amorphous InGaZnO_x (In/Ga/Zn molar ratio 2/3/1), Ga atom (bonded to 4 O; 3.39 Å from the defect) at interstitial H (charge -1; as a hydroxyl; nearest metals Ga at 2.5 Å, In at 2.6 Å, In at 2.7 Å, In at 3.0 Å and In at 3.2 Å) by LAK on r2SCAN geometries (remark: such values missed their lab check; a learned potential made the glass; it may ionize in a larger cell; metals trap two of the electrons, and in HSE06 such forms are almost never as stable as charge +1) => quadrupole coupling C_Q of ⁷¹Ga -18.4 MHz
Cl-terminated Si(100)-(2×1), one Cl per dimer atom, etch step (*O)2(*SiCl)SiCl + Cl(g) → (*O)(*SiCl)SiCl2 + *O• (Cl• breaking the Si-O back bond, from the Si side; O inserted in two of its back bonds), lateral cell area of 1.18 nm² by rev-vdW-DF2//r2SCAN+rVV10 (remark: not checked against measurements; without the halogen atom's spin-orbit coupling) => adsorption energy before reaction (negative if bound) -0.44 eV